Simulation summary

- HfZrMoO6 [Cm]: MS0 (remark: doubtful: it includes the strain energy of another functional's geometry) mixing energy relative to Zr₂MoO₆ and Hf₂MoO₆ in the C2/m structure 0.626 meV per atom